Simulation summary

Calculations on KRb3Li4Te4 (I4mm) with PBEsol yield a shear modulus (VRH average) of 11.46 GPa, a polycrystalline Young's modulus (Hill) of 28.83 GPa, a maximum phonon frequency at Γ (simulation cell) of 323.4 1/cm, a ΔE_mix vs. P4/nmm RbLiTe and P4/nmm KLiTe of 1.772 meV/atom, a Poisson's ratio (Hill) of 0.258 and a longitudinal sound velocity vl (polycrystalline) of 3.061 km/s.